Simulation summary

When the V_O + 2H defect close to the interface of SiO<sub>2</sub> on the polar faces of GaN (a-SiO<sub>2</sub>/GaN(0001) Ga-face, interface 1, 2.5 Å into the a-SiO<sub>2</sub>) is calculated with r2SCAN meta-GGA (remark: one site in one model; the defect moves or rebonds away from this site; the same calculation in HSE06 missed its lab check), the (+2/0) charge transition level above the VBM of GaN is 1.35 eV.

We ran HSE06 hybrid DFT on F replacing N near the interface of Si<sub>3</sub>N<sub>4</sub> on the polar GaN surfaces (interface 1 (Si<sub>3</sub>N<sub>4</sub> on Ga-polar GaN(0001)), 3.2 Å into the GaN) (remark: one site in one model; a metastable level; this method missed its lab check) and found that its (+2/+1) charge transition level above the VBM of GaN is 2.66 eV and its (+1/0) charge transition level above the VBM of GaN is 2.39 eV.